Simulation summary

When the gas-phase ion-pair formation e⁻ + CoCp(CO)(py) → Co(CO)(py)⁺ + Cp⁻ + e⁻ (py: pyridine) is calculated with r²SCAN-D4//ωB97X-D3(BJ) (remark: not checked against measurements; the double hybrid and the other functionals disagree; a ground state's spin is unsure), the thermochemical onset at 0 K is 6.89 eV.

When the gas-phase dissociative electron attachment e⁻ + CuF(hfac) → Cu(hfac) + F⁻ (hfac: hexafluoroacetylacetonato) is calculated with r²SCAN-D4//ωB97X-D3(BJ) (remark: not checked against measurements), the thermochemical onset at 0 K is 0.78 eV.

When the gas-phase dissociative ionization e⁻ + As(NEtMe)2(OH) → As(NEtMe)(OH) + NEtMe⁺ (rearranged) + 2 e⁻ is calculated with PBE0-D3(BJ)//ωB97X-D3(BJ) (remark: not checked against measurements), the thermochemical onset at 0 K is 7.70 eV.

We ran PBE0-D3(BJ)//ωB97X-D3(BJ) on the gas-phase dissociative electron attachment e⁻ + CoCp(CO)(NMe3) → CoCp(NMe3)⁻ (as loosely held pieces) + CO (remark: not checked against measurements; a ground state's spin is unsure) and found that its thermochemical onset at 0 K is 1.77 eV.

We ran r²SCAN-D4//ωB97X-D3(BJ) on electron-impact ion-pair formation from gas-phase BCl$_{2}$(NC$_{4}$H$_{8}$) giving BCl(NC$_{4}$H$_{8}$)⁺ and Cl⁻ (ligand: pyrrolidino) (remark: not checked against measurements) and found that its thermochemical onset at 0 K is 7.82 eV.

When the gas-phase ion-pair formation e⁻ + NiMe2(tmeda) → NiMe2⁻ + tmeda⁺ + e⁻ (tmeda: tetramethylethylenediamine) is calculated with r²SCAN-D4//ωB97X-D3(BJ) (remark: not checked against measurements), the thermochemical onset at 0 K is 7.21 eV.

We ran r²SCAN-D4//ωB97X-D3(BJ) on the gas-phase dissociative ionization e⁻ + GaMe2(hmds) → GaMe2⁺ + hmds + 2 e⁻ (hmds: bis(trimethylsilyl)amido) (remark: not checked against measurements) and found that its thermochemical onset at 0 K is 9.90 eV.

We ran CCSD(T)//ωB97X-D3(BJ) on allyl anion formation by dissociative electron capture on gas-phase Ir(allyl)(CO)$_{2}$, with neutral Ir(CO)$_{2}$ (remark: not checked against measurements) and found that its thermochemical onset at 0 K is 3.05 eV.

We ran CCSD(T)//ωB97X-D3(BJ) on electron-impact dissociative attachment of AlH(NiPr$_{2}$) gas forming Al(NiPr$_{2}$) and H⁻ (remark: not checked against measurements) and found that its thermochemical onset at 0 K is 1.02 eV.

When the gas-phase dissociative ionization e⁻ + SbMe2(NiPr2) → SbMe(NiPr2)⁺ + CH3 + 2 e⁻ is calculated with PBE0-D3(BJ)//ωB97X-D3(BJ) (remark: not checked against measurements), the thermochemical onset at 0 K is 8.55 eV.

We ran B2GP-PLYP-D3(BJ)//ωB97X-D3(BJ) on the gas-phase dissociative ionization e⁻ + BPhCl2 → BPhCl + Cl⁺ + 2 e⁻ (remark: not checked against measurements) and found that its thermochemical onset at 0 K is 18.06 eV.

When the gas-phase dissociative ionization e⁻ + Ni(CO)(PF3) → Ni(CO) + PF3⁺ + 2 e⁻ is calculated with CCSD(T)//ωB97X-D3(BJ) (remark: not checked against measurements; some of this molecule's thresholds have a large triples correction), the thermochemical onset at 0 K is 12.96 eV.

We ran CCSD(T)//ωB97X-D3(BJ) on the gas-phase dissociative electron attachment e⁻ + SnMe3(NCO) → SnMe3 + NCO⁻ (remark: not checked against measurements) and found that its thermochemical onset at 0 K is 0.70 eV.

When the gas-phase dissociative ionization e⁻ + Si(iBu)Cl3 → SiCl3⁺ + iBu + 2 e⁻ is calculated with CCSD(T)//ωB97X-D3(BJ) (remark: not checked against measurements), the thermochemical onset at 0 K is 11.77 eV.

When the gas-phase dissociative ionization e⁻ + Hf(NMe2)3(O2CH) → Hf(NMe2)3⁺ + O2CH + 2 e⁻ is calculated with r²SCAN-D4//ωB97X-D3(BJ) (remark: not checked against measurements), the thermochemical onset at 0 K is 10.85 eV.

We ran CCSD(T)//ωB97X-D3(BJ) on the gas-phase dissociative ionization e⁻ + SiF3(NEt2) → SiF3⁺ + NEt2 + 2 e⁻ (remark: not checked against measurements) and found that its thermochemical onset at 0 K is 13.66 eV.